Calculated properties

With r2SCAN+rVV10, we obtain for the reaction Cu(tfac)* → Cu(tfac)(g) (tfac = trifluoroacetylacetonate) at the added Cu atom (originally bonded to 3 Cu) on Cu(111) + adatom (A = 1.37 nm² per surface cell) (remark: not checked against measurements) an etch product desorption energy of 2.73 eV.

With ωB97M-V//r2SCAN+rVV10, we obtain for the reaction Hf(CH3)3* + F* → Hf vacancy + HfF(CH3)3(g) at a top Hf atom (originally bonded to 6 F) on glassy HfF4 (A = 1.39 nm² per surface cell) (remark: not checked against measurements; one site of one small amorphous model) an etch product desorption energy of 2.57 eV.

With r2SCAN+rVV10, we obtain for the reaction ZnH* + F* → Zn vacancy + ZnHF(g) at a top Zn atom (originally bonded to 4 F and 1 O) on fluorinated wurtzite ZnO (10-10) surface with an F coverage of 11.9 nm⁻² (A = 1.34 nm² per surface cell) (remark: not checked against measurements; a state may be metastable; the surface is metastable, as it has a lower form) an etch product desorption energy of 1.92 eV.

With ωB97M-V//r2SCAN+rVV10, we obtain for the reaction Hf(py)2* + 4 F* → Hf vacancy + HfF4(py)2(g) (py = pyridine) at a top Hf atom (originally bonded to 5 F and 1 O) on amorphous HfO2 (6.7 F nm⁻²) (A = 1.19 nm² per surface cell) (remark: not checked against measurements; a state may be metastable; one patch of a glass that a learned potential made; the surface is metastable, as it has a lower form) an etch product desorption energy of 4.69 eV.

Calculations on the reaction Ga(acnac)3* + 3 H* (on O) → Ga vacancy holding 3 H + Ga(acnac)3(g) (acnac = 4-iminopent-2-en-2-olate) at a top Ga atom (originally bonded to 3 O) on clean β-Ga2O3(010) (A = 1.37 nm² per surface cell) with rev-vdW-DF2//r2SCAN+rVV10 (remark: not checked against measurements; a state may be metastable; crowded by its periodic images; the surface is metastable, as it has a lower form) yield an etch product desorption energy of 2.95 eV.

With RPBE//r2SCAN+rVV10, we obtain for the reaction AlBr2* + F* → Al vacancy + AlFBr2(g) at a top Al atom (originally bonded to 4 F and 2 O) on glassy AlOF (rebuilt surface geometry, in-plane cell area 1.39 nm²) (remark: not checked against measurements; a state may be metastable; one site of one small amorphous model) an etch product desorption energy of 2.24 eV.

With r2SCAN+rVV10, we obtain for the reaction Zr(C2H5)3* + F* → Zr vacancy + ZrF(C2H5)3(g) at a top Zr atom (originally bonded to 6 F) on β-ZrF4 (100) surface (A = 1.54 nm² per surface cell) (remark: not checked against measurements) an etch product desorption energy of 2.46 eV.

With RPBE//r2SCAN+rVV10, we obtain for the reaction Al(NH3)2* + 3 F* → AlF3(NH3)2(g) at the added Al atom (originally bonded to 5 F) on α-AlF3(01-12) with an added AlF3 monomer (A = 1.92 nm² per surface cell) (remark: not checked against measurements; a state may be metastable) an etch product desorption energy of 1.70 eV.

Calculations on the reaction SnCl2* + 2 F* → Sn vacancy + SnF2Cl2(g) at a top Sn atom (originally bonded to 6 F) on (001)-oriented SnF4 surface (A = 1.65 nm² per surface cell) with ωB97M-V//r2SCAN+rVV10 (remark: not checked against measurements; a state may be metastable) yield an etch product desorption energy of 3.42 eV.

Calculations on the reaction Ni(CO)* + 2 Cl* → Ni vacancy + NiCl2(CO)(g) at a top Ni atom (originally bonded to 5 Cl) on (10-14)-oriented NiCl2 surface (A = 1.44 nm² per surface cell) with ωB97M-V//r2SCAN+rVV10 (remark: not checked against measurements; another spin state is close in energy) yield an etch product desorption energy of 3.51 eV.

With r2SCAN+rVV10, we obtain for the reaction Sn(HCOO)* + 3 F* → Sn vacancy + SnF3(HCOO)(g) at a top Sn atom (originally bonded to 5 O and 1 F) on fluorinated rutile SnO2(110), with 9.3 F per nm² (1.29 nm² cell) (remark: not checked against measurements; a state may be metastable; sensitive to the slab's thickness) an etch product desorption energy of 5.62 eV.

With RPBE//r2SCAN+rVV10, we obtain for the reaction Mg(CF3COO)2* → Mg vacancy + Mg(CF3COO)2(g) at a top Mg atom (originally bonded to 5 Cl) on MgCl2(10-14) (1.56 nm² cell) (remark: not checked against measurements) an etch product desorption energy of 0.92 eV.

Calculations on the reaction ZrBr3* + F* → Zr vacancy + ZrFBr3(g) at a top Zr atom (originally bonded to 6 F) on β-ZrF4(-111) (1.80 nm² cell) with RPBE//r2SCAN+rVV10 (remark: not checked against measurements; a state may be metastable) yield an etch product desorption energy of -0.67 eV.

With r2SCAN+rVV10, we obtain for the reaction ScBr2* + F* → Sc vacancy + ScFBr2(g) at a top Sc atom (originally bonded to 5 F) on ScF3(100) at its fivefold site (1.62 nm² cell) (remark: not checked against measurements; a state may be metastable; the vacancy's form may be peculiar to r2SCAN+rVV10) an etch product desorption energy of 5.59 eV.

With rev-vdW-DF2//r2SCAN+rVV10, we obtain for the reaction InCl3(NMe3)* + 3 H* (on O) → In vacancy holding 3 H + InCl3(NMe3)(g) at a top In atom (originally bonded to 5 O) on clean In2O3(111), bixbyite (D5_3) structure (A = 1.78 nm² per surface cell) (remark: not checked against measurements; a state may be metastable; the last uptake includes an O atom's return to its site) an etch product desorption energy of 2.12 eV.

Calculations on the reaction Al(PMe3)* + 3 F* → Al vacancy + AlF3(PMe3)(g) at a top Al atom (originally bonded to 2 O and 2 F) on amorphous Al2O3 with 7.2 F per nm² (1.11 nm² cell) with HSE06-D3(BJ)//r2SCAN+rVV10 (remark: not checked against measurements; one patch of a glass that a learned potential made; the surface is metastable, as it has a lower form) yield an etch product desorption energy of 3.34 eV.

Calculations on the reaction La(acac)* + 2 Cl* → La vacancy + LaCl2(acac)(g) at a top La atom (originally bonded to 8 Cl) on (10-10)-oriented LaCl3 surface (A = 1.96 nm² per surface cell) with rev-vdW-DF2//r2SCAN+rVV10 (remark: not checked against measurements) yield an etch product desorption energy of 4.13 eV.

With r2SCAN+rVV10, we obtain for the reaction Ru(CO)2* → Ru(CO)2(g) at the added Ru atom (originally bonded to 3 Ru) on Ru(0001) + adatom (A = 1.57 nm² per surface cell) (remark: not checked against measurements; a state may be metastable; its electronic state is in doubt) an etch product desorption energy of 4.35 eV.

With RPBE//r2SCAN+rVV10, we obtain for the reaction Ti(CH3)3* + F* → Ti vacancy + TiF(CH3)3(g) at a top Ti atom (originally bonded to 4 O and 2 F) on fluorinated anatase TiO2(101) at 10.3 F/nm² (A = 1.16 nm² per surface cell) (remark: not checked against measurements; a state may be metastable) an etch product desorption energy of -0.81 eV.

Calculations on the reaction La(acac)* + 2 F* → La vacancy + LaF2(acac)(g) at a top La atom (originally bonded to 9 F) on (0001)-oriented LaF3 surface (A = 1.33 nm² per surface cell) with r2SCAN+rVV10 (remark: not checked against measurements) yield an etch product desorption energy of 5.92 eV.

With ωB97M-V//r2SCAN+rVV10, we obtain for the reaction Ni(CH3)2* → Ni vacancy + Ni(CH3)2(g) at a top Ni atom (originally bonded to 5 F) on (110)-oriented NiF2 surface (A = 1.20 nm² per surface cell) (remark: not checked against measurements; another spin state is close in energy; includes a rearrangement of the surface) an etch product desorption energy of 2.80 eV.

Calculations on the reaction Mo(CO)3* → Mo(CO)3(g) at the added Mo atom (originally bonded to 4 Mo) on Mo(110) + adatom (A = 1.75 nm² per surface cell) with r2SCAN+rVV10 (remark: not checked against measurements; a state may be metastable; a structure isn't fully relaxed) yield an etch product desorption energy of 6.90 eV.

Calculations on the reaction Mn(hfac)* + Cl* → Mn vacancy + MnCl(hfac)(g) at a top Mn atom (originally bonded to 5 Cl) on MnCl2(10-14) (1.58 nm² cell) with ωB97M-V//r2SCAN+rVV10 (remark: not checked against measurements) yield an etch product desorption energy of 2.60 eV.

With RPBE//r2SCAN+rVV10, we obtain for the reaction Mg(NMe2)2* → Mg vacancy + Mg(NMe2)2(g) at a top Mg atom (originally bonded to 5 F) on (110)-oriented MgF2 surface (A = 1.58 nm² per surface cell) (remark: not checked against measurements; a state may be metastable) an etch product desorption energy of 1.35 eV.